Simulation summary

Task: estimate the r2SCAN ΔSCF on r2SCAN+rVV10 geometries result for an F atom (in F4Mo; bonded to Mo) of reacted MoF6 (split into F4Mo (on Al) and 2 × F (on Al)) on Al(111) (clean surface) (surface coverage 0.91 nm⁻²) (remark: not checked against measurements; other products may be lower).
Answer: BE(F 1s) + Φ(adsorbate-free surface) − BE(F 1s, F bonded to Mo in MoF6 gas) -5.35 eV, F 1s BE shift, initial-state part (adsorbate-free surface WF added, reference: F bonded to Mo in gas-phase MoF6) -2.31 eV and F 1s BE shift due to final-state effects, referenced to F bound to Mo in MoF6 vapor (WF of the adsorbate-free surface added to the BE) -3.04 eV

Q: What does r2SCAN+rVV10 + SOC give for free-standing phosphorene monolayer with In at one P site (remark: such values missed their lab check)?
A: The ε(0/1−) − E_v is 1.22 eV, the E_c − ε(0/1−) is -0.19 eV and the vacuum-referenced (0/-1) charge transition level is -3.98 eV.

Task: estimate the HSE06 on r2SCAN+rVV10 geometries result for an unsupported 8-cation-layer (110) slab cleaved from ferroelectric o-HfO2 (Pca21) (polar axis along c, each face with 1 extra O in peroxide form per 36 Å² surface cell) (remark: not checked against measurements).
Answer: size of the vacuum-level shift from one face to the other 0.01 eV and Δ(E_vac − E_VBM) relative to the bare film (bulk VBM, mean of the two faces) 1.26 eV

Task: estimate the PBEsol + non-self-consistent spin-orbit coupling on rescaled r2SCAN geometries result for a free-standing (110) slab, 0.42 nm thick, of AlOs [Pm-3m] (conduction along [1-10] at 300 K, 2 atomic planes thick) (remark: not checked against measurements).
Answer: ballistic conductance divided by width (G_b/W) 4.82 G₀/nm, Sharvin conductance per unit cross section G_Sh/A 0.882 ×10¹⁵ S/m², ballistic G/A as a fraction of the bulk value 0.705 and fraction of bulk conductivity at the same constant scattering time 0.341

Task: estimate the DD-r2SCAN result for As_Ga in beta-Ga2O3 [C2/m] (4-fold O-coordinated Ga site, mean distance 1.84 Å, total magnetic moment 0 μB for q = +2 and 1 μB for q = +1) (remark: one charge is never the lowest (negative U); the host also self-traps holes; such barriers missed their lab check, and real ones can be far lower).
Answer: E_b,p (classical, CC diagram, q = +1 before capture) 0.76 eV

Task: estimate the HSE06 on r2SCAN geometries result for an In atom (bonded to 5 O; 2.52 Å from the defect) at interstitial H (charge -1; as a hydroxyl; nearest metals In at 2.5 Å, In at 2.5 Å, In at 2.8 Å, In at 3.0 Å and In at 3.3 Å) in non-crystalline In-Ga oxide of metal composition In:Ga = 3:1 (remark: such values missed their lab check, which had only other elements; a learned potential made the glass; it may ionize in a larger cell; metals trap two of the electrons, and in HSE06 such forms are almost never as stable as charge +1; includes a lasting rearrangement of the glass).
Answer: QCC C_Q for In-115 189 MHz

Task: estimate the r2SCAN+rVV10 on rev-vdW-DF2 geometries result for an ordered monolayer of the alcohol C8H18O (R-OH → RO* + H*, R = octyl, H* on a surface anion) on bare tetragonal SrTiO3(001), TiO2-ended (molecular coverage 4.95 nm⁻², 3 per periodic cell) (remark: not checked against measurements).
Answer: reaction energy per molecule relative to the uncoated surface and gas-phase molecules (negative = favorable) -2.03 eV

Task: estimate the PBEsol on HSE06 geometries result for the Be_Al-Ti_Al complex in AlN (charge +1, spin 1/2, about Cs symmetry, nucleus: Al with 4 N at 1.87 to 1.89 Å, 1.89 Å from the atom with the most spin) (remark: the isotropic part lacks core polarization).
Answer: isotropic hyperfine parameter a for ²⁷Al -21.9 MHz and ²⁷Al anisotropic hyperfine constant b (A∥ = a + 2b) 0.85 MHz

Task: estimate the r2SCAN ΔSCF on r2SCAN+rVV10 geometries result for a surface Ru atom (bonded to 9 Ru, and to Al of the adsorbate; level with the adsorbate-free surface's top heavy atom) beside intact adsorbed AlMeCl2 on Ru(0001) (clean surface) (surface coverage 0.99 nm⁻²) (remark: its lab check passed, but had no case like this; at best metastable, as a reacted form is lower).
Answer: BE(Ru 3d5/2) relative to the Fermi edge with single-line experimental calibration 279.53 eV, binding energy offset of the ruthenium 3d5/2 photoemission peak from the substrate's own peak -0.47 eV, initial-state part of BE(Ru 3d5/2) − BE(substrate Ru 3d5/2) -0.44 eV and Ru 3d5/2 XPS shift due to final-state effects, measured from the substrate's own peak -0.03 eV

Q: What does HSE06 give for Ru_Ga in GaN (charge 0, spin 1/2, about Cs symmetry, nucleus: Ru with 4 N at 2.00 to 2.04 Å, part of the defect and with the most spin) (remark: transition-metal guests' couplings missed their lab check; the orbital term is left out, and may be large)?
A: The ¹⁰¹Ru isotropic hyperfine constant is 57.2 MHz and the ¹⁰¹Ru anisotropic hyperfine constant b (A∥ = a + 2b) is 29.6 MHz.

Task: estimate the TASK result for near-interface In_Al in an a-Al2O3/a-InGa3Zn2O8 stack (z = 0.0 Å into a-InGa3Zn2O8 (z = 0 at interface 2), bonding neighbors: 4 O) (remark: one site in one model; a metastable level in HSE06; the glass itself may hold the carrier; the same calculation in HSE06 missed its lab check).
Answer: (+1/0) charge transition level above the VBM of amorphous InGa3Zn2O8 0.16 eV

Q: What does r2SCAN molecular dynamics give for the recoil ejection of N from the surface of initially bare Mo(100), then modified (added N: 2.5 per nm²) (kick along the outward normal to the N atom, which has 5 N-Mo bonds to the surface and is outermost, 0.79 nm² cell at 0 K) (remark: this method missed its lab check on differences between elements' cohesive energies; r2SCAN probably overstates the slab's magnetism)?
A: The threshold recoil energy is 7.77 eV and the threshold recoil energy as a multiple of the removal energy without relaxation is 1.01.

Task: estimate the result of a collision-limit estimate on CCSD(T)//PBE0-D3(BJ) for the gas-phase reaction VI3 → VI2 + I (remark: not checked against measurements; the program warned about an electronic state).
Answer: common logarithm of an upper bound on the high-pressure-limit rate constant in s⁻¹ at 400 °C -0.3

Q: What does PBEsol ΔSCF on HSE06 geometries give for an O atom (bonded to 2 Hf at 2.08 to 2.10 Å and 1 In at 2.13 Å; 1.9 Å from the defect's centre; 0.9 Å into the amorphous HfO2 from the interface) at an O vacancy (charge +2; 0.7 Å into the amorphous In3GaZn2O8 from the interface) in a stack of bilayer of a-HfO2 on top of a-In3GaZn2O8 (remark: atoms' shifts narrowly missed their lab check; one small model of the interface)?
A: The O 1s chemical shift from the average binding energy in the bulk-like region of the amorphous HfO2 in the absence of the defect is 0.87 eV, the initial-state (IS) core-level shift ΔE_IS of O 1s, with the mean binding energy inside the defect-free amorphous HfO2 taken as zero is 1.02 eV and the total minus initial-state O 1s BE shift, both measured from the mean line inside the amorphous HfO2 with the defect absent is -0.15 eV.

Q: What does PBEsol on HSE06 geometries give for the Ga_Hf-Ga_Hf complex in HfO4Zr [Pc] (polar orthorhombic phase, Hf and Zr in alternate (001) planes, charge -1, spin 1/2, about C1 symmetry, nucleus: O with 2 Hf at 2.04 to 2.14 Å and 1 Zr at 2.15 Å, 4.92 Å from the atom with the most spin) (remark: this charge is never the stable one)?
A: The Fermi contact hyperfine coupling a_iso of ¹⁷O is -3.35 MHz, the anisotropic ¹⁷O hyperfine coupling constant b (A∥ = a + 2b) is -5.97 MHz, the eQV_zz/h at the ¹⁷O nucleus is 0.85 MHz and the ∫(ρ↑ − ρ↓) dV over the atom's Voronoi cell is 0.037 electrons.

Q: What does r2SCAN-D4/SMD//B3LYP-D4 give for aqueous-phase scission of the silicon–oxygen bond in Si(OSiH3)(OH)2-OSiH3 (a molecular model for SiO2) by the F⁻ ion (2 added explicit waters, c(etchant) = 1 mol/L, along the associative path) (remark: this method missed its lab check)?
A: The largest free energy barrier at 25 °C measured from the reactants or any preceding minimum is 44.2 kJ mol⁻¹ and the log10 of the per-bond transition state theory rate in s⁻¹ at 25 °C in 1 M etchant is 5.1.

Q: What does HSE06 on r2SCAN geometries give for Al-site-doped AlP (F-43m) with 7.6×10²⁰ C atoms per cm³ (3.12% of that sublattice) (neutral dopants arranged periodically, fixed undoped r2SCAN cell, without spin-orbit interaction) (remark: not checked against measurements; one dopant per cell can't show mixed charge states)?
A: The number of free carriers per dopant atom in the host bands is 0.00.

Task: estimate the r2SCAN result for an In atom (bonded to 5 O and 1 H; to 5 O without the defect; 1.80 Å from the defect) at interstitial H (charge -1; as H on metal; nearest metals In at 1.8 Å, In at 1.8 Å, Ga at 3.0 Å, Ga at 3.1 Å and In at 3.3 Å) in non-crystalline In-Ga oxide of metal composition In:Ga = 2:1 (remark: not checked against measurements; a learned potential made the glass; usually not the lowest form at this charge; without the cell's charged background, about 0.2 eV higher per unit of positive charge; with the core hole its sign may differ).
Answer: In 1s binding energy shift in the initial-state approximation, relative to the In mean in the pristine film -0.24 eV and initial-state In 1s core-level binding energy shift relative to the same atom in the defect-free structure -0.08 eV

Q: What does r2SCAN give for Y_Ge in alpha-quartz GeO2 (charge -1, atom: Ge with 4 O at 1.70 to 1.78 Å, 3.4 Å from the defect)?
A: The ground-state Bader charge of Ge is 2.48 e and the change in Ge Bader charge relative to the perfect crystal is -0.04 e.

Task: estimate the B3LYP-D4/C-PCM result for the aqueous cleavage of the W-N bond of WO2(OH)-NHWO2OH (a cluster model of the oxidised surface of a nitride of W) by H2O2 (keeping its O-O bond) (3 further explicit waters, etchant at 1 mol/L, a path on which the metal first binds the new group) (remark: this method missed its lab check; the metal has fewer neighbors than in many solids, so may react far more easily than its film; the metal may hold too few waters; ωB97M-V's barriers on metals are below measured ones; forms with a further bridge, which can be much lower, were left out).
Answer: Gibbs energy change at 25 °C on going from the structure at the foot of the ωB97M-V barrier to the one at its top 26.7 kJ mol⁻¹

Q: What does rev-vdW-DF2 give for hfac ligand transfer from BH2OC(CF3)(CHC(CF3)(O))* to the Cu(111) surface to give BH2* (hfac: hexafluoroacetylacetonate) (remark: this method missed its lab check; a lower, chelated state may have been missed)?
A: The reaction barrier measured from the adsorbed reactant is 0.85 eV.

Q: What does r2SCAN on r2SCAN+rVV10 geometries give for a C atom (in C3H7Cl2Si; bonded to 2 H, C and Si) of reacted Si(nPr)Cl3 (split into C3H7Cl2Si (on Cu and O) and Cl (on Cu)) on clean Cu2O(111) slab (surface coverage 0.81 nm⁻²) (remark: another termination may be more stable; the surface is metastable, as it has a lower form; includes a rearrangement of the slab; other products may be lower)?
A: The Bader charge on C in the ground state is -0.75 e, the net Bader charge of the core-ionized carbon atom, core-hole charge included is -1.40 e and the core-hole-induced increase in the adsorbate's Bader electron count (overestimates CT) is 0.21.

Q: What does HISS give for fluorine interstitial near the heterointerface of an amorphous Al2O3 film on amorphous InGaZnO4 (6.3 Å into the amorphous InGaZnO4 from interface 2, bonded to 2 In at charge +1, bonded to 2 In + 1 Zn at charge -1, Fermi level at the VBM of amorphous InGaZnO4, against F2 molecules) (remark: one site in one model; includes a wider rearrangement of the stack; the defect moves or rebonds away from this site; not converged with the cell's size; its depth differs with its charge; not checked against measurements)?
A: The defect formation energy in charge state -1 is 0.22 eV.

Task: estimate the RPBE on r2SCAN geometries result for vacancy-mediated Cr diffusion in MoN [Pnma] (on the Mo site, paired with a V_Mo, axes b < c < a).
Answer: magnetic moment of Cr at the transition state 1.00 Bohr magnetons

Task: estimate the r2SCAN+rVV10//rev-vdW-DF2 result for the reaction AlH2* + CuCl* → AlH2Cl* + Cu* on Al/Cu-terminated η2-CuAl(001) (axes b < c < a) (remark: this method puts whole depositions too far uphill).
Answer: ΔE of reaction with adsorbates at infinite separation 0.32 eV

Q: What does PBEsol on HSE06 geometries give for La on Zr's site next to La on Zr's site in ZrSiO4 [I41/amd] (charge -1, spin 1/2, about Cs symmetry, nucleus: Zr with 8 O at 2.08 to 2.32 Å, 4.53 Å from the atom with the most spin) (remark: the isotropic part lacks core polarization)?
A: The ⁹¹Zr dipolar hyperfine term T (A∥ = a_iso + 2T) is -2.60 MHz.

Task: estimate the r2SCAN result for the O-site F dopant in amorphous InGaZnO (In/Ga/Zn = 3/2/1) (avg. over sites) (remark: a learned potential made the glass; not checked against measurements; some of the neutral vacancies are shallow in r2SCAN, and may ionise in a larger cell).
Answer: Fermi level, counted upwards from the conduction band minimum, at which the ion takes two electrons and parts into a neutral O vacancy and a distant ion (charge +1) 0.87 eV

Q: What does RPBE on r2SCAN geometries give for Zn on Ni's site in amorphous Ni50Ta50 (mean over sites) (remark: not checked against measurements; a learned potential made the glass; only 2 sites gave a value; sites were chosen for an easy hop of the host's atom)?
A: The vacancy binding energy, E_b, with a neighbouring Ni vacancy (positive if attractive) is -0.07 eV and the vacancy exchange barrier with a neighboring Ni vacancy is 1.27 eV.

Task: estimate the ωB97M-V/SMD//B3LYP-D4 result for aqueous H2O2/F⁻ oxidation of the Ge-Si bond in a Ge(OH)3-SiH3 cluster representing SiGe (stepwise oxidation mechanism, with 3 additional explicit waters, etchant as a preformed complex at 1 M) (remark: this method missed its lab check).
Answer: reactant-complex free energy at 25 °C, referenced to the free reactants 10.5 kJ mol⁻¹, Gibbs free energy of the first transition state (Si-F bond formation) relative to the separated reactants at 25 °C 35.9 kJ mol⁻¹, G_rel of the first intermediate (uncleaved bond) at 25 °C, referenced to the free reactants 16.0 kJ mol⁻¹, ΔG(isolated reactants → transition state 2) for cleavage of the Ge–Si bond at 25 °C 28.2 kJ mol⁻¹, free energy of INT2 (bond broken, no replacement group bound) with respect to the isolated reactants at 25 °C -26.4 kJ mol⁻¹ and Gibbs free energy change from the separate reactants to transition state 3 (forming the Si–O bond and transferring H) at 25 °C -11.0 kJ mol⁻¹

Task: estimate the transition-state theory on RPBE with r2SCAN+rVV10's prefactor result for a single Co adatom at a close-packed step on the Ag(100) surface (remark: the same calculation in r2SCAN+rVV10 missed its lab check on barriers).
Answer: hop frequency per pathway for crossing the descending step at 25 °C 10 s⁻¹, hop frequency per pathway for crossing the descending step at 100 °C 2200 s⁻¹, hop frequency per pathway for crossing the descending step at 250 °C 960000 s⁻¹ and hop frequency per pathway for crossing the descending step at 400 °C 2.8e+07 s⁻¹

Q: What does r2SCAN+rVV10 on rescaled rev-vdW-DF2 geometries give for the NiSi(010) slab with one Ga atom substituted at the Si site 3.3 Å below its Ni/Si-terminated surface (c > a > b cell setting) (remark: the same calculation in rev-vdW-DF2 missed its lab check on pure metals)?
A: The E_subst for Ga replacing Si, with μ(Ga) = E(GaH3, gas) − (3/2)E(H2, gas) and μ(Si) = E(solid Si) per atom is -1.32 eV and the segregation energy ΔE_seg referenced to a like site 5.0 Å beneath the surface (negative values favour this site) is -0.04 eV.

Q: What does rev-vdW-DF2 give for the reaction WOCl4* → WCl4* + O* on Si-terminated tetragonal WSi2(112) precovered with 5.6 I per nm² (1.24 nm² cell) (remark: this method missed its lab check on clean surfaces' barriers; the layer has a lower arrangement that the search missed; the barrier may be too high, as the path starts above the reactants' lowest state; the surface itself rearranges; the layer rearranges into a higher form than its reference, and a lower one may exist; may include a further rebuilding of the surface; the clean surface was searched harder than the layer; it binds differently on the clean surface)?
A: The transition-state destabilisation relative to the clean surface, both energies referenced to the gas (positive = less stable) is 1.86 eV.